First-principles data

[RPBE] symmetric Σ21 (42̄1) [112̄] tilt boundary in FCC Ir (remark: not checked against measurements): separation work = 3.78 J m-2
[PBEsol] Li-Ta co-doped wurtzite GaN with 12.5% Li and 12.5% Ta on the cation sites, zero stress, single Ga₃₆Li₆Ta₆N₄₈ SQS, monodomain state (remark: not checked against measurements; the gap is narrow, which makes responses unsure; functionals disagree widely): stress-form piezoelectric constant (e33) = -0.29 C/m2
[PBEsol ΔSCF on HSE06 geometries] SiO₂/Si₀.₇₅Ge₀.₂₅(001) system with the in-plane lattice parameter fixed to that of Si, Si atom (bonded to 1 H at 1.54 Å and 3 Si at 2.35 to 2.37 Å; bonded to the added H; 1.5 Å into the Si0.75Ge0.25 from the interface) at interstitial H (charge -1; 0.5 Å into the Si0.75Ge0.25 from the interface) in a stack (remark: atoms' shifts narrowly missed their lab check; one small model of the interface; the alloy is an ordered stand-in; the frozen core made Si's shifts 12% too large in test molecules): Si 2p binding energy shift with respect to the same atom without the defect = -0.52 eV, Si 2p initial-state shift referenced to the same atom without the defect = -0.65 eV, screening part of the defect-induced Si 2p core-level shift (same atom, with vs. without the defect) = 0.13 eV
[PBEsol] TiO₂:Y,F (rutile, 1 Y_Ti + 1 F_O in 16 f.u.), stress-free Cm structure, most stable atomic arrangement found, ideal rutile cell setting (a ≤ b) (remark: not checked against measurements; the rutile cell can't hold a distortion that may lower it; functionals disagree on how polar it is; undoped rutile TiO2 comes out much too soft; includes local shifts around the defects): mean Ti polar displacement ⟨u_a⟩ = 0.011 Å, b component of the average Ti polar displacement = 0.011 Å, average polar displacement of Ti along c = 0.054 Å
[r²SCAN] amorphous InGaZnO₄ cooled from the melt at 270 K/ps, In atom (bonded to 6 O; 3.70 Å from the defect) at an O vacancy holding two H (charge +2; as one H on metal and a hydroxyl; the missing O was bonded to 2 In, 1 Ga and 1 Zn; nearest metals Ga at 1.7 Å, Zn at 2.2 Å, In at 2.3 Å, In at 2.3 Å and In at 3.7 Å) (remark: not checked against measurements; a learned potential made the glass; without the cell's charged background, about 0.2 eV higher per unit of positive charge; with the core hole its sign may differ): initial-state In 1s binding energy relative to the average for indium in the defect-free film = 0.16 eV, defect-induced initial-state shift in the In 1s binding energy of the same atom = 0.34 eV
[RPBE//r2SCAN+rVV10] pristine Mo(110), inhibitor layer of trimethylamine (bound by NMe3 → C3H8N* + ½ H2), surface cell area 1.54 nm² (remark: r2SCAN+rVV10 missed its lab check on layers' densities and losses; its electronic state is in doubt): saturation coverage, until sites run out or further molecules gain over 1.1 eV less than the first = 3.3 molecules per nm²
[ωB97X-D3(BJ)] the gas-phase insertion AlH(CH3)2 + SiCl2 → Al(SiHCl2)(CH3)2: Al–H bond distance (reacting bond, first reactant) = 1.59 Å, Al–H Mayer bond order in the first reactant (reacting bond) = 0.94, Al partial charge in the first reactant (Hirshfeld scheme) = 0.55 e
[detailed balance with unit sticking on r2SCAN+rVV10//rev-vdW-DF2] adsorbed O₂ on Al/Sc-terminated Al₃Sc(111) (remark: the same calculation in rev-vdW-DF2 missed its lab check on binding energies; some starts fell apart, so it may be short-lived): log10 of the rate constant for desorption in s⁻¹ at 200 °C = -21.9, log10 of the rate constant for desorption in s⁻¹ at 300 °C = -15.3, log10 of the rate constant for desorption in s⁻¹ at 400 °C = -10.6
[r2SCAN+rVV10] pristine Ru(0001), H2 adsorbed on a full inhibitor layer of butanal (bound by butanal → C4H7O* + ½ H2; 3.8 per nm²), surface cell area 1.57 nm² (remark: includes a rearrangement of the surface; the adsorbed molecule has a nearly broken bond): d_min(H_molecule–Ru_surface) = 1.71 Å, maximum H–H bond elongation in the adsorbed molecule relative to the free molecule = 22 %, adsorbate net charge from Bader analysis = -0.04 e
[LAK on r2SCAN geometries] hexagonal SiC (4H, P6₃mc) containing 3.8×10²⁰ N atoms/cm³ in place of 0.781% of the C atoms, charge-neutral periodic doping, hexagonal site bonded to 4 silicon atoms, cell fixed to the undoped r2SCAN lattice, dopant site symmetry 3m, no spin-orbit interaction (remark: the same calculation in HSE06 missed its lab check; another form is close in energy, and other methods may prefer it): c-axis optical effective mass of the undoped host at the same electron density in the rigid-band approximation = 0.460 m₀, free-carrier optical mass for light polarized perpendicular to c (rigid-band host, equal electron concentration) = 0.405 m₀
[LDA] anatase TiO2 with 1 Hf for Ti in 16 formula units, stress-free, space group P-4m2, the ideal anatase cell's axes a ≤ b (remark: the same calculation in PBEsol on the r2SCAN+rVV10 structure missed its lab check): high-frequency dielectric constant along a = 6.70, bb component of the electronic dielectric tensor = 6.70, high-frequency dielectric constant along c = 6.10
[r²SCAN] baddeleyite-type hafnium dioxide, Br dopant on an O site, 4e site, 3 Hf + 1 O neighbors, mean distance 2.19 Å (remark: this charge state isn't settled): r_min(Br–Hf), charge state q = 0 = 2.48 Å, off-center displacement of Br (charge state 0) = 0.76 Å